Computed values

monoclinic Sm2S2IBr (Pc, #7) | DFT (PBE) | formation energy -1.89 eV/atom